Computed values

harmonic transition-state theory on rev-vdW-DF2 gives Al(N(CH3)2)2* + RuCl2(CO)3* → Al(N(CH3)2)2Cl* + RuCl(CO)3* on the Al-terminated RuAl(100) surface (remark: this method missed its lab check on barriers; close to its periodic image, so may depend on the cell's size; a lower path, on which other bonds change too, may exist; a lower minimum lies just before the saddle) a log10 of the forward rate coefficient in s⁻¹ per surface site at 200 °C, for unit coverages of the reactants of 10.9, a log10 of the forward rate coefficient in s⁻¹ per surface site at 300 °C, for unit coverages of the reactants of 11.1 and a log10 of the forward rate coefficient in s⁻¹ per surface site at 400 °C, for unit coverages of the reactants of 11.4.

scalar-relativistic r2SCAN gives the As–Tc pair (neutral atoms, isolated) (lowest electronic state found, positive when Tc carries the partial positive charge) a dipole moment at a separation of 2.2 Å of 2.97 D.

HSE06 on r2SCAN+rVV10 geometries predicts that single-layer SnSe2 stacked on polar single-layer In2S3 with the α-In2Se3 structure (1×1 top layer, 1×1 polar bottom layer strained to fit, its intrinsic dipole pointing to SnSe2 above its fourfold side) (remark: not checked against measurements) has a VB maximum at 0.21 of the Γ-to-M segment (upper vacuum level set to zero) of -5.978 eV, a fraction of the VBM probability density in layer 1 from the bottom of 100 %, a fraction of the VBM probability density in layer 2 from the bottom of 0.00 %, a CB edge position (M point) vs. top vacuum level of -5.055 eV, a share of the CBM partial charge density in layer 1 from the bottom of 2 % and a share of the CBM partial charge density in layer 2 from the bottom of 98 %.

r2SCAN+rVV10 gives a C atom (in C2H6In; bonded to 3 H and In; one of 2 alike) of reacted InMe3 (split into C2H6In (on O) and CH3 (on Si)) on SiO2 (amorphous, dried, strained and exposed Si, free OH: 1.4/nm²) (0.69 nm⁻² coverage) (remark: one small patch, and a learned potential made the glass; the surface is metastable, as it has a lower form; other products may be lower) a bond length d(C-H) of 1.09 Å, a bond length d(C-In) of 2.13 Å and a height relative to the topmost heavy atom of the surface before adsorption of 0.6 Å.

CCSD(T)//PBE0-D3(BJ) gives the gas-phase reaction SnMeF3 → SnF3 + Me a reaction enthalpy for bond cleavage at 298 K of 306.4 kJ/mol.

r2SCAN on r2SCAN+rVV10 geometries gives a surface Si atom (bonded to 3 Co and 3 Si, and to Cl of the adsorbate; 0.1 Å below the adsorbate-free surface's top heavy atom; one of 3 alike) beside intact adsorbed BCl3 on adsorbate-free (111) surface of CoSi2 with Si/Co/Si as its top three atomic layers (0.91 nm⁻² coverage) (remark: at best metastable, as a reacted form is lower) a Bader atomic charge q(Si) in the electronic ground state of 0.83 e and a Q_Bader of Si (final state, incl. core-hole charge) of -0.11 e.

LAK ΔSCF on r2SCAN geometries predicts that an In atom (neighbours O at 2.03, 2.10, 2.13, 2.13 and 2.30 Å; nearest metal Ga at 2.89 Å; 2.46 Å from the defect) at interstitial H (charge +1; as a hydroxyl; nearest metals In at 2.5 Å, Ga at 2.5 Å, Zn at 2.5 Å, In at 2.5 Å and In at 3.0 Å) in amorphous InGaZnO4 (remark: not checked against measurements; a learned potential made the glass; without the cell's charged background, about 0.2 eV higher per unit of positive charge) has a ΔE_B(In 3d) with respect to the pristine-film In average of 0.24 eV.

r²SCAN predicts that slip by 1/3[2-1-10] on the (0001) plane in Zn in P6_3/mmc, no. 194 has a Burgers vector magnitude of the slip of 2.604 Å.

rev-vdW-DF2 predicts that an adlayer of NH3 on Si-terminated tetragonal MoSi2(112) (1.24 nm² cell) (remark: not checked against measurements) has an average E_ads at 0.8 adsorbates/nm², negative for exothermic adsorption of -0.94 eV, an average E_ads at 3.2 adsorbates/nm², negative for exothermic adsorption of -0.64 eV and an average E_ads at 4.8 adsorbates/nm², negative for exothermic adsorption of -0.51 eV.

ωB97M-V/SMD//B3LYP-D4 gives the hydrolysis of the Ge–H bond in the germanium cluster model Ge(GeH3)2F–H in aqueous solution (extra explicit H2O: 3, medium: pure water, mechanism: associative) (remark: this method missed its lab check) a reactant complex (RC) electronic energy relative to infinitely separated reactants of -29.9 kJ/mol, a relative electronic energy of the adduct intermediate (separated reactants set to zero) of -29.4 kJ/mol, an electronic energy of the second transition state relative to the separated reactants (Ge-H breaks and 4 H transfers) of 100.6 kJ/mol and a ΔE_elec of the product complex vs. separated reactants of -26.6 kJ/mol.

rev-vdW-DF2 predicts that SiF3I/Mo3Si(110) (Si-terminated) has a change in zero-point energy upon adsorption of 0.01 eV, a Bader charge on the adsorbate (net) of -0.02 e, a change in work function due to adsorption of one adsorbate per 1.35 nm² of -0.13 eV and a top harmonic vibrational frequency of the adsorbed species of 942 cm⁻¹.

PBE0-D3(BJ)//ωB97X-D3(BJ) gives the gas-phase dissociative ionization e⁻ + FeCpMe(CO) → FeCp(CO)⁺ + CH3 + 2 e⁻ (remark: not checked against measurements; a ground state's spin is unsure) a 0 K thermochemical threshold energy of 8.79 eV.